Simulation summary

Formula & Case & Method & Remark & Result \\
\hline
SiO2 on Si0.75Ge0.25(001) strained to Si & Si dangling bond (backed by two Si and one Ge, a centre of the Pb family) near the interface, 0.9 Å into the Si0.75Ge0.25 from interface 1, total charge 0, reaction: Si-H + HCl → Si-Cl + H2 & r²SCAN+rVV10 + transition-state theory with a kT/h prefactor & one path at one site in one model; not checked against measurements & log10 kf (kf in s⁻¹, ZPE-corrected) at 125 °C 2.8; log10 kf (kf in s⁻¹, ZPE-corrected) at 400 °C 7.2; log10(k_reverse [s⁻¹]) at 125 °C, incl. ZPE -8.6; log10(k_reverse [s⁻¹]) at 400 °C, incl. ZPE 0.4 \\
Si dangling bond with two Si and one O back bonds near the interface of Si(001) with a HfO₂/SiO₂ stack & 0.6 Å into the Si from interface 1, the upper (001) face of Si against SiO2, total charge 0, reaction: Si-H + HF → Si-F + H2 & RPBE + transition-state theory with a kT/h prefactor & one path at one site in one model; not checked against measurements & log10 kf (kf in s⁻¹, ZPE-corrected) at 125 °C 6.7; log10 kf (kf in s⁻¹, ZPE-corrected) at 400 °C 9.5; log10(k_reverse [s⁻¹]) at 125 °C, incl. ZPE -20.6; log10(k_reverse [s⁻¹]) at 400 °C, incl. ZPE -6.7 \\
an O vacancy near the interface of amorphous HfO2 on amorphous In2O3 & 2.0 Å into the amorphous HfO2 from interface 1, total charge +2, reaction: H in the O vacancy + H on a nearby anion → the vacancy + H2 & HSE06 + transition-state theory with a kT/h prefactor & one path at one site in one model; the H2 is bound to the site; not checked against measurements & log10 kf (kf in s⁻¹, ZPE-corrected) at 125 °C 1.1; log10 kf (kf in s⁻¹, ZPE-corrected) at 400 °C 6.1 \\
regular near-interface C-C bond in SiO₂/polar-face 4H-SiC (model 4) & 1.1 Å into the 4H-SiC from interface 1, the Si face, (0001), of 4H-SiC against SiO2, total charge 0, reaction: C-C + H2 → C-H + H-C & RPBE + transition-state theory with a kT/h prefactor & one path at one site in one model; not checked against measurements & log10 kf (kf in s⁻¹, ZPE-corrected) at 125 °C -29.5; log10 kf (kf in s⁻¹, ZPE-corrected) at 400 °C -11.9; log10(k_reverse [s⁻¹]) at 125 °C, incl. ZPE -26.8; log10(k_reverse [s⁻¹]) at 400 °C, incl. ZPE -10.3 \\
regular O atom near the interface of amorphous Al2O3 on β-Ga2O3(-201) & 3.4 Å into the amorphous Al2O3 from interface 1, total charge +1, reaction: O-H → H on another O, sought towards the channel's middle & HISS + transition-state theory with a kT/h prefactor & one path at one site in one model; the reactants have a lower arrangement; not checked against measurements & log10 kf (kf in s⁻¹, ZPE-corrected) at 125 °C 10.8; log10 kf (kf in s⁻¹, ZPE-corrected) at 400 °C 11.9 \\
V_O close to the interface in SiO₂/Si(001) model 2 & 0.3 Å into the amorphous SiO2 from interface 1, total charge 0, reaction: Si-Si + H2O → Si-OH + H-Si & RPBE + transition-state theory with a kT/h prefactor & one path at one site in one model; the bonds that change differ from those named; not checked against measurements & log10 kf (kf in s⁻¹, ZPE-corrected) at 125 °C 9.8; log10 kf (kf in s⁻¹, ZPE-corrected) at 400 °C 11.3; log10(k_reverse [s⁻¹]) at 125 °C, incl. ZPE -8.6; log10(k_reverse [s⁻¹]) at 400 °C, incl. ZPE 0.4 \\
O3≡Si• dangling bond near the SiO₂/Si₀.₅Ge₀.₅(001) interface, with the Si₀.₅Ge₀.₅ pseudomorphically strained to Si & 3.6 Å into the amorphous SiO2 from interface 2, total charge 0, reaction: Si• + H2 → Si-H + H & r²SCAN+rVV10 + transition-state theory with a kT/h prefactor & one path at one site in one model; the same calculation in HSE06 missed its lab check & log10 kf (kf in s⁻¹, ZPE-corrected) at 125 °C 8.5; log10 kf (kf in s⁻¹, ZPE-corrected) at 400 °C 10.5 \\
regular Si-O bond near the interface of HfO2/SiO2 on Si0.75Ge0.25(001) strained to Si & 0.5 Å into the amorphous SiO2 from interface 1, the upper (001) face of Si0.75Ge0.25 against SiO2, total charge 0, reaction: Si-O + NH3 → Si-NH2 + H-O & RPBE + transition-state theory with a kT/h prefactor & one path at one site in one model; not checked against measurements & log10 kf (kf in s⁻¹, ZPE-corrected) at 125 °C -27.7; log10 kf (kf in s⁻¹, ZPE-corrected) at 400 °C -10.9 \\
ordinary Zn–O bond in the vicinity of the interface of amorphous HfO₂ on amorphous InGaZnO₄ & 0.4 Å into the amorphous HfO2 from interface 1, total charge 0, reaction: Zn-O + H2O → Zn-OH + H-O & RPBE + transition-state theory with a kT/h prefactor & one path at one site in one model; not checked against measurements & log10 kf (kf in s⁻¹, ZPE-corrected) at 125 °C 0.1; log10 kf (kf in s⁻¹, ZPE-corrected) at 400 °C 5.6; log10(k_reverse [s⁻¹]) at 125 °C, incl. ZPE -0.6; log10(k_reverse [s⁻¹]) at 400 °C, incl. ZPE 5.2 \\
regular Si-O bond near the interface of Si4O5N2 on Si(001) & 0.7 Å into the Si from interface 1, total charge 0, reaction: Si-O + H2 → Si-H + H-O & HISS + transition-state theory with a kT/h prefactor & one path at one site in one model; not checked against measurements & log10 kf (kf in s⁻¹, ZPE-corrected) at 125 °C -2.8; log10 kf (kf in s⁻¹, ZPE-corrected) at 400 °C 3.9; log10(k_reverse [s⁻¹]) at 125 °C, incl. ZPE -4.9; log10(k_reverse [s⁻¹]) at 400 °C, incl. ZPE 2.6 \\
V_O near the interface of an amorphous Al₂O₃ layer on bixbyite In₂O₃(001) & 0.0 Å into the bixbyite In2O3 from interface 1, total charge 0, reaction: the O vacancy + H2 → 2 H on its cations & HSE06 + transition-state theory with a kT/h prefactor & one path at one site in one model; not checked against measurements & log10 kf (kf in s⁻¹, ZPE-corrected) at 125 °C 2.7; log10 kf (kf in s⁻¹, ZPE-corrected) at 400 °C 7.1; log10(k_reverse [s⁻¹]) at 125 °C, incl. ZPE 1.5; log10(k_reverse [s⁻¹]) at 400 °C, incl. ZPE 6.4 \\
unsaturated bond on a Si atom bonded to three N atoms, close to the interface of Si₃N₄ on the polar faces of GaN & 1.0 Å into the amorphous Si3N4 from interface 2, the N face, (000-1), of GaN against Si3N4, total charge 0, reaction: Si-H → bare Si + H on a nearby anion & HISS + transition-state theory with a kT/h prefactor & one path at one site in one model; the bonds that change differ from those named; not checked against measurements & log10 kf (kf in s⁻¹, ZPE-corrected) at 125 °C -12.6; log10 kf (kf in s⁻¹, ZPE-corrected) at 400 °C -1.9; log10(k_reverse [s⁻¹]) at 125 °C, incl. ZPE 5.0; log10(k_reverse [s⁻¹]) at 400 °C, incl. ZPE 8.4 \\
an O vacancy near the interface of monoclinic ZrO2(001) on amorphous SiO2 & 0.7 Å into the monoclinic ZrO2 from interface 1, total charge +1, reaction: H in the O vacancy → the vacancy + H on a nearby anion & HSE06 + transition-state theory with a kT/h prefactor & one path at one site in one model; not checked against measurements & log10 kf (kf in s⁻¹, ZPE-corrected) at 125 °C -21.0; log10 kf (kf in s⁻¹, ZPE-corrected) at 400 °C -6.9 \\
an N dangling bond (backed by two Ga and one Al) near the interface of Si3N4 on the polar faces of Al0.25Ga0.75N & 0.8 Å into the Al0.25Ga0.75N from interface 2, the N face, (000-1), of Al0.25Ga0.75N against Si3N4, total charge 0, reaction: N• + H2 → N-H + H & LC-ωPBE + transition-state theory with a kT/h prefactor & one path at one site in one model; the released atom ends up bonded, not free; more than one step, with one saddle converged; not checked against measurements & log10 kf (kf in s⁻¹, ZPE-corrected) at 125 °C 7.7; log10 kf (kf in s⁻¹, ZPE-corrected) at 400 °C 10.0; log10(k_reverse [s⁻¹]) at 125 °C, incl. ZPE 4.7; log10(k_reverse [s⁻¹]) at 400 °C, incl. ZPE 8.3 \\
a regular Si-O bond near the interface of amorphous SiO2 on amorphous InGaZnO4 (model 2) & 0.8 Å into the amorphous SiO2 from interface 2, total charge 0, reaction: Si-O + H2O → Si-OH + H-O & r²SCAN + transition-state theory with a kT/h prefactor & one path at one site in one model; an end point may not be fully relaxed; more than one step, with one saddle converged; not checked against measurements & log10 kf (kf in s⁻¹, ZPE-corrected) at 125 °C -0.7; log10 kf (kf in s⁻¹, ZPE-corrected) at 400 °C 5.1 \\
ordinary In–O bond in the vicinity of the interface of amorphous Al₂O₃ on amorphous InGaZnO₄ & 3.3 Å into the amorphous InGaZnO4 from interface 2, total charge 0, reaction: In-O + H2O → In-OH + H-O & r²SCAN+rVV10 + transition-state theory with a kT/h prefactor & one path at one site in one model; may include a change elsewhere in the stack; not checked against measurements & log10 kf (kf in s⁻¹, ZPE-corrected) at 125 °C 7.1; log10 kf (kf in s⁻¹, ZPE-corrected) at 400 °C 9.7 \\
twofold-coordinated N with a dangling bond (bonded to two Si) near the Si₃N₄/Si(001) interface & 0.1 Å into the Si from interface 2, total charge 0, reaction: N• + H2 → N-H + H & LC-ωPBE + transition-state theory with a kT/h prefactor & one path at one site in one model; the released atom ends up bonded, not free; not checked against measurements & log10 kf (kf in s⁻¹, ZPE-corrected) at 125 °C 10.2; log10 kf (kf in s⁻¹, ZPE-corrected) at 400 °C 11.5 \\
an O vacancy near the interface of amorphous HfO2 on amorphous In3GaZn2O8 & 0.5 Å into the amorphous In3GaZn2O8 from interface 1, total charge +1, reaction: H in the O vacancy → the vacancy + H on a nearby anion & r²SCAN + transition-state theory with a kT/h prefactor & one path at one site in one model; not checked against measurements & log10 kf (kf in s⁻¹, ZPE-corrected) at 125 °C -4.0; log10 kf (kf in s⁻¹, ZPE-corrected) at 400 °C 3.2 \\
Si dangling bond with three Si back-bonds in the near-interface region of Si(001) covered by Si₂N₂O & 1.0 Å into the Si from interface 2, total charge -1, reaction: Si-H → H in one of that atom's back bonds & HSE06 + transition-state theory with a kT/h prefactor & one path at one site in one model; a carrier stays in the bands, so the reacting atoms have another charge; this method missed its lab check & log10 kf (kf in s⁻¹, ZPE-corrected) at 125 °C -7.8; log10 kf (kf in s⁻¹, ZPE-corrected) at 400 °C 0.9; log10(k_reverse [s⁻¹]) at 125 °C, incl. ZPE 9.9; log10(k_reverse [s⁻¹]) at 400 °C, incl. ZPE 11.3 \\
O vacancy near the interface of SiO2 on relaxed Si0.25Ge0.75(001) & 0.1 Å into the Si0.25Ge0.75 from interface 1, total charge 0, reaction: Si-Si + H2O → Si-OH + H-Si & HISS + transition-state theory with a kT/h prefactor & one path at one site in one model; not checked against measurements & log10 kf (kf in s⁻¹, ZPE-corrected) at 125 °C -15.7; log10 kf (kf in s⁻¹, ZPE-corrected) at 400 °C -3.8; log10(k_reverse [s⁻¹]) at 125 °C, incl. ZPE -14.3; log10(k_reverse [s⁻¹]) at 400 °C, incl. ZPE -2.9 \\
ordinary Ga–O bond in the vicinity of the interface of amorphous Al₂O₃ on amorphous In₃GaZn₂O₈ & 0.4 Å into the amorphous Al2O3 from interface 1, total charge 0, reaction: Ga-O + H2O → Ga-OH + H-O & RPBE + transition-state theory with a kT/h prefactor & one path at one site in one model; may include a change elsewhere in the stack; not checked against measurements & log10 kf (kf in s⁻¹, ZPE-corrected) at 125 °C 1.3; log10 kf (kf in s⁻¹, ZPE-corrected) at 400 °C 6.3 \\
a-Al₂O₃/a-InGaZn₄O₇ interface with a nearby oxygen vacancy & 2.2 Å into the amorphous InGaZn4O7 from interface 1, total charge +2, reaction: H in the O vacancy + H on a nearby anion → the vacancy + H2 & HSE06 + transition-state theory with a kT/h prefactor & one path at one site in one model; the reactants have a lower arrangement; not checked against measurements & log10 kf (kf in s⁻¹, ZPE-corrected) at 125 °C -3.2; log10 kf (kf in s⁻¹, ZPE-corrected) at 400 °C 3.6 \\
threefold-coordinated Ga with a dangling bond, bonded to two As and one O, near the interface of Al₂O₃ on the Ga-terminated GaAs(001) surface & 0.8 Å into the GaAs from interface 1, the upper cation-terminated (001) face of GaAs against Al2O3, total charge -1, reaction: Ga-H + H in a bond of the channel → bare Ga + H2 & HSE06 + transition-state theory with a kT/h prefactor & one path at one site in one model; the H2 is bound to the site; an end point may not be fully relaxed; the path dips below its start; not checked against measurements & log10 kf (kf in s⁻¹, ZPE-corrected) at 125 °C 0.2; log10 kf (kf in s⁻¹, ZPE-corrected) at 400 °C 5.7 \\
ordinary Zn–O bond in the vicinity of the interface of amorphous HfO₂ on amorphous InGa₃Zn₂O₈ & 0.3 Å into the amorphous HfO2 from interface 1, total charge 0, reaction: Zn-O + H2O → Zn-OH + H-O & HSE06 + transition-state theory with a kT/h prefactor & one path at one site in one model; an end point may not be fully relaxed; not checked against measurements & log10 kf (kf in s⁻¹, ZPE-corrected) at 125 °C -1.2; log10 kf (kf in s⁻¹, ZPE-corrected) at 400 °C 4.8 \\
regular Al-O bond near the interface of Al2O3 on As-terminated In0.5Ga0.5As(001) & 1.0 Å into the amorphous Al2O3 from interface 1, the upper As-terminated (001) face of In0.5Ga0.5As against Al2O3, total charge 0, reaction: Al-O + H2 → Al-H + H-O & r²SCAN+rVV10 + transition-state theory with a kT/h prefactor & one path at one site in one model; the bonds that change differ from those named; not checked against measurements & log10 kf (kf in s⁻¹, ZPE-corrected) at 125 °C -15.6; log10 kf (kf in s⁻¹, ZPE-corrected) at 400 °C -3.7; log10(k_reverse [s⁻¹]) at 125 °C, incl. ZPE 10.4; log10(k_reverse [s⁻¹]) at 400 °C, incl. ZPE 11.7 \\
a-Al₂O₃/a-InGa₃Zn₂O₈ interface with a nearby oxygen vacancy & 6.7 Å into the amorphous InGa3Zn2O8 from interface 2, total charge +2, reaction: H in the O vacancy + H on a nearby anion → the vacancy + H2 & HISS + transition-state theory with a kT/h prefactor & one path at one site in one model; the reactants have a lower arrangement; not checked against measurements & log10 kf (kf in s⁻¹, ZPE-corrected) at 125 °C -2.7; log10 kf (kf in s⁻¹, ZPE-corrected) at 400 °C 3.9 \\
three-coordinated Si defect (2 × Si, 1 × O neighbors) near the interface of Si(001) with Al₂O₃ & 0.6 Å into the Si from interface 1, the upper (001) face of Si against Al2O3, total charge 0, reaction: Si-H + H2O → Si-OH + H2 & r²SCAN+rVV10 + transition-state theory with a kT/h prefactor & one path at one site in one model; not checked against measurements & log10 kf (kf in s⁻¹, ZPE-corrected) at 125 °C -2.8; log10 kf (kf in s⁻¹, ZPE-corrected) at 400 °C 3.8; log10(k_reverse [s⁻¹]) at 125 °C, incl. ZPE -4.0; log10(k_reverse [s⁻¹]) at 400 °C, incl. ZPE 3.2 \\
Ge dangling bond with three Ge back-bonds in the near-interface region of Ge(001) covered by GeO₂ & 0.9 Å into the Ge from interface 1, total charge 0, reaction: Ge• + HF → Ge-F + H & HISS + transition-state theory with a kT/h prefactor & one path at one site in one model; a route with other bond changes is lower; more than one step, with one saddle converged; not checked against measurements & log10 kf (kf in s⁻¹, ZPE-corrected) at 125 °C -6.5; log10 kf (kf in s⁻¹, ZPE-corrected) at 400 °C 1.6 \\
an S vacancy near the interface of amorphous HfO2 on monolayer WS2 & 1.5 Å into the monolayer WS2 from interface 1, total charge 0, reaction: the S vacancy + H2 → 2 H on its cations & RPBE + transition-state theory with a kT/h prefactor & one path at one site in one model; not checked against measurements & log10 kf (kf in s⁻¹, ZPE-corrected) at 125 °C 5.3; log10 kf (kf in s⁻¹, ZPE-corrected) at 400 °C 8.6; log10(k_reverse [s⁻¹]) at 125 °C, incl. ZPE 0.1; log10(k_reverse [s⁻¹]) at 400 °C, incl. ZPE 5.6 \\
Ga dangling bond back-bonded to three N atoms near the Al₂O₃/Al₀.₂₅Ga₀.₇₅N(0001) interface & 0.9 Å into the Al0.25Ga0.75N from interface 1, the Ga face, (0001), of Al0.25Ga0.75N against Al2O3, total charge 0, reaction: Ga• + H2 → Ga-H + H & HSE06 + transition-state theory with a kT/h prefactor & one path at one site in one model; not checked against measurements & log10 kf (kf in s⁻¹, ZPE-corrected) at 125 °C 6.4; log10 kf (kf in s⁻¹, ZPE-corrected) at 400 °C 9.3 \\
N vacancy close to the GaN(11̄00)/SiO₂ interface & 1.7 Å into the GaN from interface 1, total charge +2, reaction: H in the N vacancy → the vacancy + H on a nearby anion & HISS + transition-state theory with a kT/h prefactor & one path at one site in one model; not checked against measurements & log10 kf (kf in s⁻¹, ZPE-corrected) at 125 °C -11.2; log10 kf (kf in s⁻¹, ZPE-corrected) at 400 °C -1.1; log10(k_reverse [s⁻¹]) at 125 °C, incl. ZPE -8.2; log10(k_reverse [s⁻¹]) at 400 °C, incl. ZPE 0.6 \\